a-In–Ga–Zn–O with cation ratio In:Ga:Zn = 2:1:2, In atom (with a share of the trapped electrons; neighbours O at 2.09, 2.16, 2.26 and 2.30 Å; nearest metal Ga at 2.59 Å; 3.62 Å from the defect) at an O vacancy holding one H (charge -1; as H on metal; the missing O was bonded to 2 Ga and 1 Zn; nearest metals Zn at 1.7 Å, Ga at 1.8 Å, Ga at 2.6 Å, Zn at 2.9 Å and In at 3.2 Å) | DFT (r2SCAN) (remark: such values missed their lab check, which had only other elements; a learned potential made the glass; it may ionize in a larger cell; metals trap two of the electrons, and in HSE06 such forms are almost never as stable as charge +1; includes a lasting rearrangement of the glass) | C_Q(¹¹⁵In) 188 MHz | quadrupolar asymmetry parameter η<sub>Q</sub> 0.35
amorphous TiO2 with 4.1 OH per nm², reaction Ru(tmm)(CO)3 → Ru(tmm)(CO)2* + CO (Ru(tmm)(CO)3 = tricarbonyl(trimethylenemethane)ruthenium) at a full inhibitor layer of bis(dimethylamino)dimethylsilane (bound by SiMe2(NMe2)2 + H* → SiC4H12N* + C2H7N; 2.0 per nm²), 1.46 nm² cell, gas at 10 Pa | transition-state theory on r2SCAN+rVV10 (remark: not checked against measurements; one patch of a glass that a learned potential made; with estimated vibrations) | Arrhenius activation energy of the surface reaction starting from the adsorbed state at 250 °C 1.86 eV | log10(ν / s⁻¹) of the reaction out of the adsorbed state at 250 °C 12.7 | log10 of the forward rate constant from the adsorbed state (s⁻¹) at 250 °C -5.1 | decadic logarithm of the reverse reaction rate constant, k in s⁻¹, at 250 °C 10.2 | −k<sub>B</sub> d ln k<sub>des</sub>/d(1/T) of the gaseous product at 250 °C 0.30 eV | log10 of the pre-exponential factor for product desorption in s⁻¹ at 250 °C 14.3
bare CoSi2(111), ending in a Si-Co-Si trilayer, Mo atom (in F4Mo; bonded to 4 F, and to Co of the surface) of reacted MoF6 (split into F4Mo (on Co and Si) and 2 × F (on Si)), coverage 0.91 per nm² | r2SCAN ΔSCF on r2SCAN+rVV10 geometries (remark: its lab check passed, but had no case like this; its calibration, in a metal, may not carry over; other products may be lower; less sure for a transition metal in a compound) | Mo 3d5/2 core-level binding energy relative to E<sub>F</sub> (calibrated against one experimental peak) 229.99 eV
N DB (backed by 2 Si) near the Si(110)/nitrided SiO<sub>2</sub> interface, 0.3 Å into the amorphous SiO2 from interface 2, total charge +1, reaction: among the atoms of N-H + H on an anion, a step that breaks Si-Si, Si-H, Si-H and N-H and forms Si-N, Si-Si and H-H | hybrid DFT (HSE06) (remark: one path at one site in one model; a more direct path may be much lower; not checked against measurements) | energy barrier from the initial state to the transition state 1.89 eV | backward barrier 1.55 eV
transition state of the gas-phase reaction HfCpCl3 + cyclo[OSiH2OSiH2OSiH2OSiH2] → Hf(OSiH2OSiH2OSiH2OSiH2Cl)CpCl2, singlet path; second reactant: a molecular model of a siloxane ring of four Si; surface modeled: silica | ωB97X-D3(BJ) | interatomic distance R(Si-Cl) of the incipient bond 2.23 angstrom | MBO(Si···Cl) for the bond being formed 0.77
hydrogen outdiffusion at the rhodium (110) surface, 1.6 H atoms/nm², from its most stable site 2.15 to 4.3 Å deep to that up to 2.15 Å deep | r2SCAN+rVV10 on rescaled rev-vdW-DF2 geometries | overall barrier height excluding zero-point energy 0.36 eV
c-C(CHCH<sub>2</sub>)CHCHCHCHCH/Ru(10-11) | r2SCAN+rVV10//rev-vdW-DF2 (remark: the same calculation in rev-vdW-DF2 missed its lab check) | adsorption energy E<sub>ads</sub> (negative = bound) -4.58 eV | energy of formation from CH<sub>4</sub>(g) and H<sub>2</sub>(g) 5.55 eV
IrAl (Pm-3m), freestanding nanowire (growth direction [110], diameter 0.57 nm), 8 atoms per repeat, as Al4Ir4 | DFT (r2SCAN) | fractional coordination loss 1 − ⟨Z⟩/Z<sub>bulk</sub> of the ideal cut (neighbors within 3.11 Å) 46 % | share of atoms with fewer nearest neighbours than in the bulk (ideal cut) 100 %
WSi<sub>2</sub> (I4/mmm), Ti interstitial | DFT (r2SCAN) (remark: not checked against measurements; may not be converged with the cell's size) | Ti defect formation energy (reference: elemental bulk Ti) 6.62 eV
amorphous In-Ga oxide (In:Ga = 3:1), In atom (neighbours O at 2.05, 2.05, 2.08 and 2.08 Å; nearest metal In at 3.38 Å; 2.23 Å from the defect) at an O vacancy (charge +2; the missing O was bonded to 3 In and 1 Ga; nearest metals In at 2.2 Å, Ga at 2.3 Å, In at 2.3 Å, In at 2.8 Å and Ga at 3.1 Å) | LAK ΔSCF on r2SCAN geometries (remark: not checked against measurements; a learned potential made the glass; without the cell's charged background, about 0.2 eV higher per unit of positive charge) | In 3d core-level shift (CLS) from the mean In binding energy in the pristine film 0.44 eV
a vacancy of Se beside a vacancy of Se across the layer in free-standing monolayer 2H-WSe2 | hybrid DFT (HSE06) (remark: such sites, shapes and spins missed their lab check) | net magnetic moment from spin at q = 0 0.0 μB | net magnetic moment from spin at q = -1 1 μB | net magnetic moment from spin at q = -2 0.0 μB
wurtzite-type AlN with zinc substituted on 33.3% and vanadium on 16.7% of the cation sites, stress-free, one quasi-random Al24Zn16V8N48 cell | r2SCAN+rVV10 | effective number of nearest neighbors of Al 3.9 | average first-shell bond length of Al 1.887 angstrom | effective number of nearest neighbors of V 3.8 | average first-shell bond length of V 1.822 angstrom | effective number of nearest neighbors of Zn 3.8 | average first-shell bond length of Zn 2.000 angstrom
the transition state of the gas-phase insertion Si(CH3)3(N(CH3)2) + SiCl2 → CH3N(CH3)Si(CH3)2SiCl2CH3, singlet path | ωB97X-D3(BJ) | imag. freq. (abs. value) 324 cm^-1 | sum of Hirshfeld charges on the atoms of the first reactant 0.19 e
Al(C<sub>2</sub>H<sub>5</sub>)<sub>2</sub>Br* ⟶ Al(C<sub>2</sub>H<sub>5</sub>)<sub>2</sub>* + Br* at the Al-terminated (110) facet of γ-phase TiAl | optB88-vdW//rev-vdW-DF2 (remark: the same calculation in rev-vdW-DF2 missed its lab check; a reactant or product has no intact minimum; further bonds break past the saddle) | E<sub>a</sub> from the adsorbed reactant 0.13 eV | E<sub>TS</sub> relative to the gas-phase reactant -1.39 eV
bare a-InGaZnO<sub>4</sub> slab, etch step *Ga + *OH + HBr(g) → *Ga-Br + H2O(g) (HBr turning OH into H2O, with its Br going to Ga; once the site has reacted with 1 HBr), 1.16 nm² cell | r2SCAN+rVV10 (remark: not checked against measurements; one patch of a glass that a learned potential made; other bonds change too) | overall reaction energy at the most favorable site found, separated reactants to separated products -0.92 eV
gaseous AsO2, name: arsenic dioxide | binary-encounter-Bethe (BEB) theory on Hartree-Fock orbitals with an ωB97M-V threshold (remark: not checked against measurements; its ionization threshold is unsure) | electron-impact total ionization cross section (TICS) at 12 eV 0.0243 Å² | electron-impact total ionization cross section (TICS) at 15 eV 0.376 Å² | electron-impact total ionization cross section (TICS) at 20 eV 1.38 Å² | electron-impact total ionization cross section (TICS) at 30 eV 3.14 Å² | electron-impact total ionization cross section (TICS) at 50 eV 4.78 Å² | electron-impact total ionization cross section (TICS) at 70 eV 5.33 Å²
hydroxylated m-ZrO<sub>2</sub>(-111) with 4.5 bridging OH/nm², reaction O-[C3H9Si]* + MoO2Cl2 → O-MoO2Cl* + [C3H9Si]Cl at a full inhibitor layer of (dimethylamino)trimethylsilane (bound by SiMe3(NMe2) + H* → SiC3H9* + C2H7N; 3.0 per nm²), 1.33 nm² cell, gas at 10 Pa | transition-state theory on rev-vdW-DF2//r2SCAN+rVV10 (remark: not checked against measurements; from a constrained structure, not a true saddle; the top may be a constrained point on the way into the layer; with estimated vibrations) | Arrhenius activation energy of the surface reaction starting from the adsorbed state at 400 °C 1.09 eV | log10 of the forward rate constant from the adsorbed state (s⁻¹) at 400 °C 2.9 | decadic logarithm of the reverse reaction rate constant, k in s⁻¹, at 400 °C -0.1 | lg of the reactive collision probability at the surface at 400 °C -12.8
Σ9 [1-10] (771)//(-5-57) asymmetrical tilt boundary in FCC Au | DFT (PBEsol) (remark: not checked against measurements; a lower structure may exist; may depend on the cell's size) | work of separation 1.83 J m⁻²
Zr<sub>5</sub>Sn<sub>3</sub>N (P6<sub>3</sub>/mcm), r2SCAN structure | HSE06 + Boltzmann transport with a constant mean free path (remark: the same calculation in r2SCAN missed its lab check) | apparent carrier density 1/(e·abs(⟨R<sub>H</sub>⟩)) at 295 K 0.899 ×10²² cm⁻³ | 295 K Hall mobility per nm of MFP 2.65 cm² V⁻¹ s⁻¹
C2 on Al/Sc-terminated Al<sub>3</sub>Sc(111) with 13.8 preadsorbed Al atoms/nm², 1.16 nm² cell | RPBE//rev-vdW-DF2 (remark: the same calculation in rev-vdW-DF2 missed its lab check on clean surfaces; the surface itself rearranges) | change in adsorption energy relative to the clean surface (positive = weaker binding) 0.63 eV
formation of YF<sub>2</sub>(OH)(H<sub>2</sub>O) and Y(OH)<sub>3</sub>(H<sub>2</sub>O) from HF and Y(OH)<sub>2</sub>(OYF(OH)(H<sub>2</sub>O))(H<sub>2</sub>O) in aqueous solution, undissociated molecules at 1 mol/L in pure water, no explicit solvent | ωB97M-V/SMD//B3LYP-D4 (remark: checked against only a few measurements; the continuum hydrates HF too weakly) | Gibbs free energy of reaction at 25 °C -32.6 kJ mol⁻¹ | electronic energy difference ΔE<sub>el</sub> (products minus reactants) -14.5 kJ mol⁻¹
clean Si(001)-2×1, reaction Si2H6(g) → Si2H5* + H* (dissociative adsorption; Si2H5 goes to the P atom and H to the Si atom) at the two atoms of one dimer (bare Si and bare P), 2.36 nm² cell | r2SCAN+rVV10 (remark: not checked against measurements) | E<sub>ads</sub> of the unreacted molecule (negative = bound) -0.56 eV | energy of reaction, from isolated reactants to product -1.62 eV
reaction Al(C<sub>2</sub>H<sub>5</sub>)<sub>3</sub>F* + TaF<sub>4</sub>* → Al(C<sub>2</sub>H<sub>5</sub>)<sub>2</sub>F* + Ta(C<sub>2</sub>H<sub>5</sub>)F<sub>4</sub>* on the Al-terminated Al<sub>3</sub>Ta(110) surface | rev-vdW-DF2 (remark: the saddle is only one stage's, and another may be higher; DFT didn't follow the whole path) | stretched Al-C bond length in the TS geometry (bond breaking) 3.52 angstrom | C-Ta separation at the saddle point for the nascent bond 2.23 angstrom | TS imaginary mode frequency with a frozen slab (absolute value) 57 cm^-1 | net Bader charge of the adsorbate at the transition state -2.26 e | ZPE correction to E<sub>a</sub>,fwd 0.06 eV
amorphous GaZnO_x (Ga/Zn = 1/1), Ga atom (neighbours O at 1.81, 1.86, 1.89, 2.06 and 2.13 Å; nearest metal Ga at 2.78 Å; 2.4 Å from the defect) at interstitial H (charge +1; as a hydroxyl; nearest metals Ga at 2.4 Å, Ga at 2.4 Å, Ga at 2.9 Å, Ga at 3.1 Å and Ga at 3.7 Å) | LAK on r2SCAN geometries (remark: such values missed their lab check; a learned potential made the glass) | nuclear quadrupole coupling constant C_Q of ⁷¹Ga 21.3 MHz | quadrupolar asymmetry parameter η<sub>Q</sub> 0.23
gas-phase dissociative electron attachment e⁻ + SnMeCl2 → SnCl2⁻ + CH3 | PBE0-D3(BJ)//ωB97X-D3(BJ) (remark: not checked against measurements) | thermochemical threshold at 0 K -0.62 eV
sublimation 1/2 Ga2(C8H14BO)2(tBu)4(s) → GaBC16H32O(g) (C8H14BO has SMILES [O-]B1C2CCCC1CCC2), molecular crystal, space group P1, 1 formula unit per primitive cell | r2SCAN-D4//rev-vdW-DF2 (remark: the same calculation in rev-vdW-DF2 missed its lab check on differences between like compounds) | vibrationless sublimation energy Δ<sub>sub</sub>E at 0 K 166.7 kJ mol⁻¹ | Δ<sub>sub</sub>H at 298 K (approximated by static Δ<sub>sub</sub>E − 2RT) 161.8 kJ mol⁻¹
HfZrO<sub>4</sub> (Cmmm), substitutional W impurity at the Zr site, with the pure elements as reservoirs | r2SCAN with HSE06 band edges (remark: not checked against measurements) | defect formation energy with E<sub>F</sub> halfway between the VBM and CBM 4.32 eV | stable charge state q at midgap E<sub>F</sub> 2 e
alpha-quartz SiO<sub>2</sub>, substitutional Zr impurity at the Si site neighboring a Si vacancy, charge -1, spin 1/2, about C1 symmetry | PBEsol on HSE06 geometries | summed spin population Σρ(O) 1.00 electrons | summed spin population Σρ(Si) 0.01 electrons | summed spin population Σρ(Zr) -0.01 electrons
atomic Cl adsorbed on Co/Si-terminated CoSi(100) precovered with 8.5 Cl per nm², 1.17 nm² cell | optB88-vdW//rev-vdW-DF2 (remark: the same calculation in rev-vdW-DF2 missed its lab check on clean surfaces; the surface itself rearranges; the layer rearranges into a higher form than its reference, and a lower one may exist) | adsorption energy E<sub>ads</sub> (negative = bound) -2.02 eV | change in adsorption energy relative to the clean surface (positive = weaker binding) 1.39 eV
substitutional Si at the Al site of the Σ5 (310)[001] symmetric tilt grain boundary in CsCl-type RuAl, one solute atom per 0.84 nm² | RPBE (remark: not checked against measurements) | change in ideal work of separation per segregant atom, Rice-Wang thermodynamic model, segregant at its most favourable site on either fracture surface (negative if embrittling) 0.13 eV
yttrium and tantalum co-doped tetragonal-phase HfO<sub>2</sub> (P42/nmc), at 12.5% and 12.5% of cation sites, respectively, stress-free, one quasi-random Hf24Y4Ta4O64 cell | hybrid DFT (HSE06) (remark: not checked against measurements; the tetragonal cell is distorted, and is tetragonal only on average) | mean electronic dielectric constant 4.45
gaseous CF2ClBr, name: bromochlorodifluoromethane | ωB97X-D3(BJ) | widest Cl–C–F angle 110 degrees | F-C-F bond angle 108 degrees